DFT results

1. amorphous Ga2O3, Ga atom (bonded to 6 O; 3.31 Å from the defect) at an O vacancy with one H 2.5 Å away (charge -1; as H on metal; the missing O was bonded to 3 Ga; the metals nearest to the vacant site are Ga at 1.1 Å, Ga at 1.6 Å, Ga at 2.5 Å, Ga at 3.1 Å and Ga at 3.4 Å): r²SCAN (remark: such values missed their lab check; a learned potential made the glass; metals trap two of the electrons) ⁷¹Ga NMR quadrupolar coupling parameter C_Q 8.5 MHz, quadrupole asymmetry parameter η 0.56
2. a-In-Ga-O (cation ratio In:Ga = 2:1), Ga atom (bonded to 5 O; 3.96 Å from the defect) (the higher in coupling of 2 such) at an O vacancy (charge +2; the missing O was bonded to 4 In; nearest metals In at 2.2 Å, In at 2.4 Å, In at 2.6 Å, In at 2.7 Å and In at 3.5 Å): r²SCAN (remark: such values missed their lab check; a learned potential made the glass) ⁷¹Ga NMR quadrupolar coupling parameter C_Q -17.7 MHz, quadrupole asymmetry parameter η 0.41
3. amorphous In-Ga oxide (In:Ga = 1:2), Ga atom (bonded to 4 O at 1.82 to 1.88 Å) (the lower in coupling of 2 such), defect-free, quenched sample 8: HSE06 on r2SCAN geometries (remark: such values missed their lab check; a learned potential made the glass) ⁷¹Ga NMR quadrupolar coupling parameter C_Q 12.9 MHz
4. a-Ga-Zn-O (cation ratio Ga:Zn = 1:1), Ga atom (bonded to 4 O at 1.78 to 1.92 Å), pristine, quenched model 6: HSE06 on r2SCAN geometries (remark: such values missed their lab check; a learned potential made the glass) ⁷¹Ga NMR quadrupolar coupling parameter C_Q 28.6 MHz
5. a-Ga-Zn-O (cation ratio Ga:Zn = 2:1), Ga atom (bonded to 4 O; 3.57 Å from the defect) at an O vacancy (charge 0; the missing O was bonded to 3 Ga; nearest metals Ga at 1.6 Å, Ga at 1.7 Å, Zn at 3.4 Å, Zn at 3.4 Å and Ga at 3.5 Å): r²SCAN (remark: such values missed their lab check; a learned potential made the glass; includes a lasting rearrangement of the glass) ⁷¹Ga NMR quadrupolar coupling parameter C_Q -24.0 MHz, quadrupole asymmetry parameter η 0.20
6. amorphous oxide with a metal composition of In:Ga:Zn = 3:1:2, Ga atom (bonded to 4 O; 2.25 Å from the defect) at interstitial H (charge -1; as a hydroxyl; nearest metals Ga at 2.3 Å, In at 2.6 Å, In at 2.8 Å, In at 2.8 Å and Ga at 3.0 Å): HSE06 on r2SCAN geometries (remark: such values missed their lab check; a learned potential made the glass; it may ionize in a larger cell; metals trap two of the electrons, and in HSE06 such forms are almost never as stable as charge +1) ⁷¹Ga NMR quadrupolar coupling parameter C_Q -17.1 MHz
7. a-In-Ga-O (cation ratio In:Ga = 1:5), Ga atom (bonded to 5 O at 1.88 to 1.97 Å), pristine, quenched model 7: r²SCAN (remark: such values missed their lab check; a learned potential made the glass) ⁷¹Ga NMR quadrupolar coupling parameter C_Q 19.6 MHz, quadrupole asymmetry parameter η 0.18
8. amorphous Ga-Zn oxide (Ga:Zn = 5:1), Ga atom (neighbours O at 1.87, 1.95, 2.00 and 2.02 Å; H at 1.69 Å; nearest metal Ga at 2.99 Å; 1.69 Å from the defect) at an O vacancy holding two H (charge 0; as two H on metals; the missing O was bonded to 2 Ga and 1 Zn; nearest metals Ga at 1.7 Å, Ga at 1.9 Å, Zn at 2.0 Å, Ga at 3.0 Å and Ga at 3.2 Å): r²SCAN (remark: such values missed their lab check; a learned potential made the glass) ⁷¹Ga NMR quadrupolar coupling parameter C_Q 17.7 MHz, quadrupole asymmetry parameter η 0.71
9. amorphous oxide with a metal composition of In:Ga:Zn = 1:4:1, Ga atom (bonded to 4 O; 3.28 Å from the defect) at interstitial H (charge +1; as a hydroxyl; nearest metals Ga at 2.2 Å, Zn at 2.4 Å, Ga at 2.7 Å, In at 2.8 Å and In at 2.9 Å): HSE06 on r2SCAN geometries (remark: such values missed their lab check; a learned potential made the glass) ⁷¹Ga NMR quadrupolar coupling parameter C_Q 10.7 MHz
10. amorphous oxide with a metal composition of In:Ga:Zn = 2:3:1, Ga atom (bonded to 5 O; 3.95 Å from the defect) at an O vacancy (charge +2; the missing O was bonded to 1 In, 1 Ga and 1 Zn; nearest metals Zn at 2.3 Å, In at 2.4 Å, Ga at 2.6 Å, In at 3.0 Å and In at 3.2 Å): LAK on r2SCAN geometries (remark: such values missed their lab check; a learned potential made the glass; includes a lasting rearrangement of the glass) ⁷¹Ga NMR quadrupolar coupling parameter C_Q -26.5 MHz
11. amorphous oxide with a metal composition of In:Ga:Zn = 3:2:1, Ga atom (bonded to 4 O; 2.86 Å from the defect) at interstitial H (charge -1; as H on metal; nearest metals Ga at 1.7 Å, Ga at 1.9 Å, Ga at 2.8 Å, Ga at 2.9 Å and In at 3.3 Å): LAK on r2SCAN geometries (remark: such values missed their lab check; a learned potential made the glass; usually not the lowest form at this charge; the sign means little, as η is near 1) ⁷¹Ga NMR quadrupolar coupling parameter C_Q -7.4 MHz
12. amorphous In-Ga-Zn oxide (In:Ga:Zn = 1:2:1), Ga atom (bonded to 5 O; to 6 O without the defect; 3.73 Å from the defect) at interstitial H (charge -1; as a hydroxyl; nearest metals Zn at 2.3 Å, Zn at 2.4 Å, Zn at 2.6 Å, Ga at 2.8 Å and Ga at 3.5 Å): HSE06 on r2SCAN geometries (remark: such values missed their lab check; a learned potential made the glass; metals trap two of the electrons, and in HSE06 such forms are almost never as stable as charge +1; includes a lasting rearrangement of the glass) ⁷¹Ga NMR quadrupolar coupling parameter C_Q 15.1 MHz
13. a-In-Ga-O (cation ratio In:Ga = 1:1), Ga atom (with a share of the trapped electrons; neighbours O at 1.87, 1.95 and 1.96 Å; nearest metal In at 3.06 Å; 1.57 Å from the defect) at an O vacancy (charge 0; the missing O was bonded to 3 In and 1 Ga; nearest metals Ga at 1.6 Å, In at 2.1 Å, In at 2.3 Å, In at 2.6 Å and In at 3.2 Å): LAK on r2SCAN geometries (remark: such values missed their lab check; a learned potential made the glass; the sign means little, as η is near 1) ⁷¹Ga NMR quadrupolar coupling parameter C_Q -11.0 MHz, quadrupole asymmetry parameter η 0.89
14. low-density amorphous structure of InGaZnO4 at 4.75 grams per cubic centimetre, Ga atom (bonded to 4 O; 3.48 Å from the defect) at an O vacancy holding two H (charge 0; as two H on metals; the missing O was bonded to 2 In, 1 Ga and 1 Zn; nearest metals In at 2.0 Å, Ga at 2.3 Å, Zn at 2.6 Å, In at 2.6 Å and Zn at 3.5 Å): LAK on r2SCAN geometries (remark: such values missed their lab check; a learned potential made the glass; includes a lasting rearrangement of the glass) ⁷¹Ga NMR quadrupolar coupling parameter C_Q -26.2 MHz
15. a-Ga-Zn-O (cation ratio Ga:Zn = 1:2), Ga atom (with a share of the trapped electrons; neighbours O at 1.86, 1.93 and 2.00 Å; nearest metal Zn at 2.60 Å; 1.72 Å from the defect) at an O vacancy (charge 0; the missing O was bonded to 1 Ga and 3 Zn; nearest metals Zn at 1.5 Å, Ga at 1.7 Å, Zn at 2.2 Å, Zn at 2.2 Å and Zn at 3.3 Å): r²SCAN (remark: such values missed their lab check; a learned potential made the glass) ⁷¹Ga NMR quadrupolar coupling parameter C_Q 22.5 MHz, quadrupole asymmetry parameter η 0.42